Calculated properties

We ran r²SCAN on a (011)-oriented O8SnW2 surface (No. 13) and found that its surface energy is 0.48 J/m².